Calculated properties

1. Al_i in amorphous Ta4N, largest interstitial voids as initial sites, relaxed, arithmetic mean over sites: r2SCAN (remark: a learned potential made the glass) magnetic moment of Al (at rest) 0.0 μB, distance from Al to its nearest atom (at rest) 2.38 Å